First-principles data

* triclinic K<sub>2</sub>Sb<sub>2</sub>STe<sub>2</sub>Se (space group P1): mBEEF electron effective mass 0.41 mₑ
* orthorhombic K<sub>2</sub>TeI<sub>2</sub>Br<sub>2</sub> (space group Fmmm): PBEsol (remark: doubtful) electron effective mass 0.35 mₑ
* trigonal Na<sub>2</sub>Nb<sub>2</sub>Se<sub>3</sub>S (space group P3m1): HSE06 electron effective mass 0.54 mₑ
* monoclinic Be<sub>4</sub>Si<sub>3</sub>CN<sub>8</sub> (space group C2): HSE06 electron effective mass 0.37 mₑ